First-principles data

At the HSE06 level, Ti in an interstitial position in 4H-silicon carbide in P63mc (4H polytype, charge +3, spin 1/2, about Cs symmetry, nucleus: C with 4 Si at 1.77 to 1.90 Å, 3.96 Å from the atom with the most spin) shows an A(¹³C) principal value (smallest in magnitude) of 4.62 MHz, an A(¹³C) principal value (second largest in magnitude) of 4.75 MHz, a principal ¹³C hyperfine coupling constant of largest magnitude of 7.35 MHz and a core-polarization contribution to the ¹³C isotropic hyperfine coupling constant of -0.49 MHz.